With HSE06 on r²SCAN geometries, we obtain for an O atom (bonded to 2 In and 1 Ga; 2.54 Å from the defect) at interstitial H (charge +1; as a hydroxyl; nearest metals In at 2.6 Å, In at 2.7 Å, Ga at 3.0 Å, Ga at 3.0 Å and Zn at 3.4 Å) in amorphous InGaZnO₄ (a-InGaZnO₄) (remark: such values missed their lab check; a learned potential made the glass) a quadrupole coupling C_Q of ¹⁷O of 4.57 MHz.